Computed values

Fe3Ni12Ge (No. 123)
functional: r²SCAN
density: 8.98 g/cm³
energy above competing phases: 8 meV/atom
cohesive energy: 4.76 eV/atom
states at Fermi level: 0.59 per eV per atom

AuSb (No. 225)
functional: r²SCAN
volume: 23.1 Å³ per atom

breyite (CaSiO3) (P-1)
functional: r²SCAN
density: 3.08 g/cm³
energy above competing phases: 14 meV/atom
cohesive energy: 6.32 eV/atom
lab value: density 2.9 g/cm³ (wollastonite 1A, X-ray density)

Co3Sn7 (Im-3m)
functional: PBEsol+DMFT at 600 K with a fixed double counting
magnetic ions' share of the states at the poorer edge of the gap by DMFT, taken as 0 if there is no gap or a wide band sets it: 0.00 %